Formula, Space group, System, Theory, Remark, Result
α-cristobalite SiO2(101) with single silanols (one OH per surface Si) at 4.9 per nm², -, "reaction O-VCl3* + NH3 → O-VCl2(NH2)* + HCl (co-reactant's ligand exchange; following O-H* + VCl4 → O-VCl3* + HCl; the grafted V is bonded to one O and one OH of the surface), A = 1.63 nm² per surface cell", HSE06-D3(BJ)//r2SCAN+rVV10 with a ωB97M-V cluster correction, not checked against measurements, "E_ads before reaction (negative = bound) -1.32 eV; reaction energy ΔE, separated reactants → separated products 0.49 eV; energy of the adsorbed products relative to the separated reactants, before desorption 0.27 eV; energy cost of desorbing the gaseous product from the surface 0.22 eV"
"potassium- and Ta-codoped perovskite CaTiO3 (4 K for Ca, 4 Ta for Ti, 8 f.u.)", -, "quasi-random site occupation (one cell), zero-stress geometry", HSE06 on r2SCAN+rVV10 geometries, not checked against measurements; the perovskite cell's tilts and polarity may come from its cation order, excess energy over a mechanical mixture of 0.5 perovskite CaTiO3 and 0.5 perovskite KTaO3 164.5 meV per formula unit
amorphous In-Ga oxide (In:Ga = 3:1), -, "O atom (bonded to 3 In; to 2 In and 1 Ga without the defect; 3.06 Å from the defect) at interstitial H (charge +1; as a hydroxyl; nearest metals In at 2.4 Å, In at 2.6 Å, Ga at 2.8 Å, In at 2.8 Å and In at 3.0 Å)", r2SCAN meta-GGA, "not checked against measurements; a learned potential made the glass; includes a lasting rearrangement of the glass; without the cell's charged background, about 0.2 eV higher per unit of positive charge; with the core hole its sign may differ", initial-state O 1s core-level binding energy shift relative to the O average in the defect-free film -0.44 eV; initial-state O 1s core-level binding energy shift relative to the same atom in the defect-free structure -0.49 eV
gas-phase oxidative addition Cu(hfac) + SiH2Cl2 → Cu(SiH2Cl)(hfac)Cl, -, hfac: hexafluoroacetylacetonate, transition-state theory with Eckart tunneling on PBE0-D3(BJ)//ωB97X-D3(BJ), "the same calculation in ωB97M-V missed its lab check on rates; needs a change of spin, so may be far slower; may be far slower at low pressure; a path in another spin may be far faster", decadic logarithm of the infinite-pressure rate coefficient in cm³ s⁻¹ molecule⁻¹ for the triplet route at 100 °C -36.4; decadic logarithm of the infinite-pressure rate coefficient in cm³ s⁻¹ molecule⁻¹ for the triplet route at 200 °C -31.7; decadic logarithm of the infinite-pressure rate coefficient in cm³ s⁻¹ molecule⁻¹ for the triplet route at 300 °C -28.6; decadic logarithm of the infinite-pressure rate coefficient in cm³ s⁻¹ molecule⁻¹ for the triplet route at 400 °C -26.4
bare β-Ga2O3(010), -, "Cl atom (in Cl2HSi; bonded to Si) of reacted SiHCl3 (split into Cl2HSi (on Ga and O) and Cl (on Ga)), coverage 0.73 per nm²", r2SCAN+rVV10, "the surface is metastable, as it has a lower form; other products may be lower", bond distance R(Cl–Si) 2.03 angstrom; vertical distance above the highest heavy atom of the adsorbate-free surface 2.3 angstrom
decomposition of RhCl3* to RhCl2* + Cl* over Al/Rh-terminated RhAl(110) in the presence of coadsorbed CH3CH(CH2)CH3 (3.0 nm⁻²), -, in-plane cell area 1.01 nm², harmonic transition-state theory on rev-vdW-DF2, "this method missed its lab check on clean surfaces' barriers; the layer rearranges into a higher form than its reference, and a lower one may exist; an adsorbed state may be short-lived; it may split as it lands; may be too fast, as any rise to the separated fragments isn't counted", log10 of the forward rate coefficient in s⁻¹ at 200 °C 10.8; log10 of the forward rate coefficient in s⁻¹ at 300 °C 11.2; log10 of the forward rate coefficient in s⁻¹ at 400 °C 11.4
rutile GeO2, P42/mnm, "Al on Ge's site next to Ga on Ge's site, charge -1, spin 1/2, about Cs symmetry, nucleus: Ge with 6 O at 1.86 to 1.93 Å, 3.32 Å from the atom with the most spin", DD-PBE0 on HSE06 geometries, -, germanium-73 quadrupole coupling constant (QCC) -23.0 MHz; integrated spin magnetization in the atom's Voronoi volume -0.001 electrons
"Bi_3 on hydroxylated monoclinic HfO2(-111), terminal OH density 2.3 nm⁻², bridging OH density 2.3 nm⁻²", -, before reaction with the surface, r2SCAN+rVV10, this method missed its lab check, energy difference between heaped or upright and flat-lying structures (former minus latter) -0.02 eV